Simulation summary

formula; space group; case; method; remark; result
triclinic Ba2CuO6Te; P-1; for T = 300 K; r²SCAN; -; "size of cubic forces relative to harmonic forces in per cent for classical thermal motion 16; four-phonon percentage of the total scattering rate of heat-carrying phonons 18; off-diagonal contribution to lattice thermal conductivity in percent 24"
monoclinic Ag2SSe2Te; Cc; electron carriers; HSE06 + spin-orbit coupling; -; "(S²σ/τ)_max at T = 300 K 10 ×10¹⁰ W/(m K² s); (S²σ/τ)_max at T = 600 K 26 ×10¹⁰ W/(m K² s); (S²σ/τ)_max at T = 900 K 35 ×10¹⁰ W/(m K² s)"
SrTeO4; Pbcn; holes; r²SCAN + spin-orbit coupling; -; "thermopower at 900 K for a doping level of 1e+18 cm⁻³ 841 μV/K; thermopower at 900 K for a doping level of 1e+19 cm⁻³ 643 μV/K; thermopower at 900 K for a doping level of 1e+20 cm⁻³ 444 μV/K; thermopower at 900 K for a doping level of 1e+21 cm⁻³ 246 μV/K"
Li4Sr3Ge2N6; C2/m; electrons; r²SCAN + spin-orbit coupling; -; "thermopower at 300 K for a doping level of 1e+18 cm⁻³ -375 μV/K; thermopower at 300 K for a doping level of 1e+19 cm⁻³ -196 μV/K; thermopower at 300 K for a doping level of 1e+20 cm⁻³ -114 μV/K; thermopower at 300 K for a doping level of 1e+21 cm⁻³ -40 μV/K"
triclinic O12Sr4TiZr3; P-1; -; r²SCAN; -; "maximum phonon frequency 812 cm^-1; mean vibrational frequency 303 cm^-1; Debye temperature θD from the average phonon frequency 580 K; maximum phonon gap width Δω_max 143 cm^-1; zero-point energy 56.3 meV/atom; isochoric specific heat capacity (298 K) 0.471 J/(g K)"
monoclinic S3SeZr2; C2/m; -; HSE06 + spin-orbit coupling; -; "600 K thermoelectric power (TEP) without doping -209 μV/K; 900 K thermoelectric power (TEP) without doping -206 μV/K"
YBiO3; R3c; -; r²SCAN; -; "average second-order on-site IFC of Y atoms 237 N/m; average second-order on-site IFC of Bi atoms 195 N/m; average second-order on-site IFC of O atoms 138 N/m"
DyMoO4Br; P-1; -; r²SCAN; -; largest ωLO among the polar modes 980 cm^-1
In2SiSeS2; P-1; -; HSE06; -; "ε_inf 8.30; real part of the refractive index 2.88; birefringence 0.374; below-gap reflectance 0.235; electronic polarizability volume 26.2 Å³ per formula unit"
monoclinic BeCN2; Cm; -; r²SCAN and r²SCAN+rVV10; -; largest ωLO among the polar modes 1748 cm^-1
tetragonal O2Sm2Te; I4/mmm; for T = 600 K; r²SCAN; -; "size of cubic forces relative to harmonic forces in per cent for classical thermal motion 21; four-phonon percentage of the total scattering rate of heat-carrying phonons 20; off-diagonal contribution to lattice thermal conductivity in percent 6"
orthorhombic Ag3CsPr2Te5; Cmcm; -; r²SCAN+rVV10; -; "maximum phonon frequency 163 cm^-1; highest long-wavelength LO phonon frequency ωLO 163 cm^-1; mean vibrational frequency 89 cm^-1; Debye temperature θD from the average phonon frequency 170 K; maximum phonon gap width Δω_max 0 cm^-1; zero-point energy 16.5 meV/atom"
monoclinic Br4K2Zn; P2_1; electron carriers; r²SCAN + spin-orbit coupling; -; "thermopower at 900 K for a doping level of 1e+18 cm⁻³ -522 μV/K; thermopower at 900 K for a doping level of 1e+19 cm⁻³ -326 μV/K; thermopower at 900 K for a doping level of 1e+20 cm⁻³ -146 μV/K"
BiBO3; P21/c; at 300 K; r²SCAN; -; "heat-carrier mean free path (median) 11 nm; κ-weighted median phonon speed 1.9 km/s; median phonon lifetime (heat-carrying modes) 6.3 ps"
Ba2PtHfO6; Fm-3m; -; r²SCAN; -; "maximum phonon frequency 792 cm^-1; mean vibrational frequency 307 cm^-1; Debye temperature θD from the average phonon frequency 589 K; maximum phonon gap width Δω_max 147 cm^-1; zero-point energy 57.1 meV/atom; isochoric specific heat capacity (298 K) 0.272 J/(g K)"
tetragonal BeS2Zn; I-42d; -; r²SCAN; signs depend on the cell's orientation; "ionic Pockels coefficient r63 -0.08 pm/V; ionic Pockels coefficient r41 0.11 pm/V"